First-principles data

Calculations on LiHgCl3 (C2/m) with r2SCAN+D3(BJ) yield a mean distance from the Cl site to its first shell of neighbours of 2.511 Å.